DFT results

Formula & Symmetry & Case & Functional & Remark & Result \\
\hline
cleavage of the Si-N bond in Si(NHSiH3)2(NH2)-NH2 (Si3N4 cluster model) by aqueous HF in the presence of H3PO4 & - & extra explicit H2O: 3, etchant: 1 mol/L, preassociated, mechanism: associative & B3LYP-D4/C-PCM & this method missed its lab check; ωB97M-V's Si-N barriers are far below those from measured etch rates & free energy difference at 25 °C between the two points that fix the ωB97M-V barrier (upper minus lower) 40.7 kJ/mol \\
ordered Hf0.5Zr0.5O2 & Pc & Mg-W pair (Mg_Hf–W_Hf), polar orthorhombic phase, Hf and Zr in alternate (001) planes, charge -1, spin 1/2, about C1 symmetry, nucleus: W with 7 O at 1.92 to 2.27 Å, part of the defect and with the most spin & r2SCAN on HSE06 geometries & - & spin-up minus spin-down electron count in the atom's Voronoi cell 0.731 electrons \\
the gas-phase protolysis SiHI2OH + H2O → SiI2(OH)2 + H2 & - & - & PW6B95-D3(BJ)//ωB97X-D3(BJ) & the same calculation in ωB97M-V missed its lab check on activation energies & enthalpic barrier at 298 K from infinitely separated reactants along the singlet reaction path 126.7 kJ/mol \\
amorphous ternary oxide containing indium and gallium in a mole ratio of 2 to 1 & - & In atom (bonded to 5 O; 2.72 Å from the defect) at an O vacancy with one H 2.8 Å away (charge -1; as H on metal; the missing O was bonded to 2 In and 2 Ga; the metals nearest to the vacant site are In at 1.8 Å, Ga at 1.9 Å, In at 2.2 Å, Ga at 2.5 Å and Ga at 3.6 Å) & r2SCAN & not checked against measurements; a learned potential made the glass; metals trap two of the electrons, and in HSE06 such forms are almost never as stable as charge +1; includes a lasting rearrangement of the glass; without the cell's charged background, about 0.2 eV higher per unit of positive charge; with the core hole its sign may differ & initial-state In 1s core-level binding energy shift relative to the In average in the defect-free film 0.45 eV; initial-state chemical shift of the In 1s XPS binding energy from the same atom's defect-free value 0.37 eV \\
tungsten diselenide (WSe2) & - & recoil event initiated on the tungsten sublattice, 2H polytype, 6-fold Se-coordinated, 150-atom supercell at 0 K, r2SCAN+rVV10 lattice constants, recoil along [-0.32 1 -0.68 -0.47], 16° from the nearest bond direction, impact parameter 0.7 Å to the Se atom 2.4 Å ahead & r2SCAN molecular dynamics & - & peak kinetic energy of any non-PKA atom (27.1 eV recoil) 13.9 eV; peak kinetic energy of any non-PKA atom (29.7 eV recoil) 15.4 eV; peak kinetic energy of any non-PKA atom (35.7 eV recoil) 19.0 eV; peak kinetic energy of any non-PKA atom (39.1 eV recoil) 21.0 eV; peak kinetic energy of any non-PKA atom (42.8 eV recoil) 23.2 eV \\
h-boron nitride & - & C replacing B, total magnetic moment 1 μB for q = 0 and 0 μB for q = -1 & DD-r2SCAN + one-dimensional multiphonon theory with HSE06 coupling & near or past the s-wave limit, so it only shows fast capture; such values missed their lab check badly, and real capture can be far faster & electron trapping cross-section at room temperature, direct multiphonon mechanism, trap charge 0 before capture 1e-13 cm² \\
4H-silicon carbide & P63mc & S-S pair (S_C–S_C), 4H structure, net charge +1, Cs-symmetric geometry & RPBE at r2SCAN's lattice & - & average distance between the defect S atom and 3 neighboring Si atoms 2.168 angstrom \\
hydroxylated m-ZrO2(-111) with 4.5 bridging OH/nm² & - & band of the bend of OH bonded to two Zr (the lower in wavenumber of 2 such; one mode per cell) at the reacting site before the step O-HfCl3* + H2O → O-HfCl2(OH)* + HCl (earlier: HfCl4 binds at O-H and loses Cl as HCl), 1.3 nm² supercell & PBEsol & not checked against measurements; rough, from few k-points & total in-plane IR intensity per cell (both components added) 83 km/mol \\